First-principles data

Compound; Symmetry; System; Method; Remark; Surface energy per unit area [J/m2]
trigonal Zn4Au3Rh2; P-3m1; (10-10) surface, 7.4 Å film; vdW-DF3-opt1; doubtful: it includes the strain energy of another functional's geometry; 1.66
Sc3PdNi2; P4/mmm; (110) surface, 9.0 Å film; r²SCAN+rVV10; -; 1.56